Sr2PO3N in Pnma, interstitial Sr / r2SCAN with HSE06 band edges (remark: further charges may be stable) / transition level above valence band (+2/+1) 3.91 eV / transition level below conduction band (+2/+1) 1.34 eV / transition level above valence band (+1/0) 4.49 eV / transition level below conduction band (+1/0) 0.76 eV
Cu2 Hf1 Se1 Te2 in C2/m, F atom occupying a Se lattice site, in the growth that favours it most / r2SCAN with HSE06 band edges / formation energy with Fermi level in mid gap 2.16 eV
Al2BiSb in I-42d, interstitial Sb, in the growth that favours it most / r2SCAN+rVV10 with HSE06 band edges (remark: further charges may be stable) / formation energy with Fermi level in mid gap 3.32 eV
Nb2CS MAX phase, neutral S vacancy, S-rich / r²SCAN / unrelaxed formation energy 2.88 eV / change of net moment 0.0 μB
ordered Mg0.25Hg0.25Zn0.5Se in I-42m, H interstitial / HSE06 / transition level above valence band (+1/-1) 1.77 eV / transition level below conduction band (+1/-1) 0.21 eV
ordered Sr0.5Ca0.5Te0.5Se0.5 in R3m, Li atom occupying a Ca lattice site, in the growth that favours it most / r2SCAN+rVV10 with HSE06 band edges (remark: further charges may be stable) / formation energy with Fermi level at valence band top (charge 0) 1.00 eV / formation energy with Fermi level at valence band top (charge -1) 1.32 eV
As3 Br1 Hg2 in C2/c, H interstitial, in the growth that favours it most / r2SCAN+rVV10 with HSE06 band edges / formation energy with Fermi level in mid gap 1.20 eV
Ba2Ca2Bi2O in I4/mmm, (210) surface, ending in Ba2Ca2Bi2O over Ba2Ca2Bi2O, from the bulk band edges / r2SCAN+rVV10 / electron affinity 2.70 eV
hafnium disulfide in R-3m, F atom occupying a S lattice site, site 6c at 0 0 0.21, in the growth that favours it most / r2SCAN+rVV10 with HSE06 band edges / formation energy with Fermi level in mid gap 0.20 eV
ordered Hf0.5Ti0.5O2 in P-1, Al atom occupying a Ti lattice site / DD-RSH-CAM / emission width at 300 K (electron capture at charge 0) 0.77 eV
Ba3LaIrO6 in R-3c, (01-12) surface, ending in half a plane of BaLa over O, from the bulk band edges / r²SCAN (remark: The ionisation energy lies outside the usual range, so it may be wrong) / electron affinity -0.74 eV
Bi1 Lu1 O3 in Pnma, O vacancy, site 8d at 0.18 0.56 0.67, in the growth that favours it most / r2SCAN with HSE06 band edges (remark: further charges may be stable) / formation energy with Fermi level in mid gap 2.46 eV
hexagonal germanium dioxide, complex of an Y atom occupying a Ge lattice site and the O vacancy / HSE06 (remark: the host may rearrange around Y_Ge–v_O(-1)) / metastable transition level above valence band (0/-1) 3.59 eV / metastable transition level below conduction band (0/-1) 1.88 eV
(0001)-oriented iridium trifluoride surface in R-3c, top layer a half layer of Ir, then 3 F, from the bulk band edges / HSE06 / ionization energy 7.99 eV
Tl2MnBr2Cl2 in C2/m / r2SCAN+U+rVV10 / energy above hull 48 meV/atom / density 5.63 g/cm³ / formation energy with spin-orbit coupling -1.154 eV/atom
S1 Te1 Zr1 in P3m1 / r2SCAN+rVV10 / exfoliation energy 18.4 meV/Å² / exfoliation energy 78 meV/atom / layer step in vacuum level 0.04 eV
Ge1 Mg1 O6 Te1 in P-31c, Al atom occupying a Mg lattice site, in equilibrium with the phases into which the crystal would decompose / r2SCAN with HSE06 band edges (remark: further charges may be stable) / formation energy with Fermi level in mid gap 1.38 eV
Cd1 Ga4 P4 S1 in R3m, Mg atom occupying a Ga lattice site, site 3a at 0 0 0.59 / HSE06 / transition level above valence band (0/-1) 0.06 eV / transition level below conduction band (0/-1) 2.30 eV
Bi2 Cr3 O8 in P63mc, neutral Cr vacancy, Cr-rich / r2SCAN+U / unrelaxed formation energy 9.46 eV / change of net moment -6 μB
(100)-oriented B1 O2 Se1 Y1 surface in Cmc21, top layer B1 O2 Se1 Y1, then B1 O2 Se1 Y1 / r²SCAN / outer atoms move out from slab middle (Y) -0.13 Å / outer atoms move out from slab middle (B) 0.20 Å / outer atoms move out from slab middle (Se) 0.00 Å
(011)-oriented Ca2 Cd1 Pt2 surface in Immm, top layer a half layer of Cd, then Pt / r²SCAN / work function 3.58 eV
In3AsSe2S in Pmn21, (010) surface, ending in In over Se, from the bulk band edges / r2SCAN+rVV10 / electron affinity 5.47 eV
BiFe0.125Al0.875O3 in R3c, disordered solid solution / HSE06 / theoretical band gap 3.72 eV
Zn2SiO4-III in Pnma, Li on Zn's site / r2SCAN with HSE06 band edges (remark: further charges may be stable) / zero phonon line (electron capture at charge 0) 3.22 eV / relaxation energy (electron capture at charge 0) 1.30 eV / mean phonon energy (electron capture at charge 0) 69 meV / lower bound on the Huang Rhys factor (electron capture at charge 0) 19.0 / classical barrier to nonradiative capture (electron capture at charge 0) 0.70 eV / emission peak if radiative (electron capture at charge 0) 1.91 eV
Mg2CdZnO4 in I-42m, Tb on Cd's site, in the growth that favours it most / r2SCAN with HSE06 band edges (remark: further charges may be stable) / formation energy with Fermi level at valence band top (charge +1) -1.66 eV / formation energy with Fermi level at valence band top (charge 0) 1.26 eV
Ag2InAlTe4 in I-4, N on Te's site / HSE06 / transition level above valence band (0/-1) 0.05 eV / transition level below conduction band (0/-1) 1.48 eV
(010)-oriented Mn1 Nb1 O8 Sn2 surface in Cmmm, top layer 2 O, then MnSn2NbO4 / r2SCAN+U / theoretical gap at face 0.49 eV
alpha-quartz silica in P3221, complex of a Ga atom occupying a Si lattice site and a Mg atom occupying a Si lattice site / HSE06 (remark: Ga_Si–Mg_Si(-3) may not be converged) / binding energy (positive if they attract) (Ga_Si(-1) + Mg_Si(-2) → Ga_Si–Mg_Si(-3)) -2.12 eV
Bi1 In1 Se3 in R3m, Tb atom occupying a Bi lattice site, in the growth that favours it most / r2SCAN+rVV10 with HSE06 band edges / formation energy with Fermi level at valence band top (charge +2) 1.11 eV / formation energy with Fermi level at valence band top (charge 0) 0.37 eV / formation energy with Fermi level at valence band top (charge -1) 1.87 eV / formation energy with Fermi level at valence band top (charge -2) 3.39 eV
orthorhombic CrVO4 in Cmcm, (001) surface, ending in half a plane of Cr over O / r2SCAN+U / outer atoms move out from slab middle (Cr) -0.35 Å
GaAlN2 in Pmc21, neutral Al vacancy, Al-rich / r²SCAN / unrelaxed formation energy 10.17 eV / change of net moment 3 μB
o-hafnium oxide in Pca21, complex of a Mg atom occupying a Hf lattice site and an Y atom occupying a Hf lattice site / HSE06 (remark: shallow levels aren't counted) / highest stable charge 0 e / lowest stable charge -3 e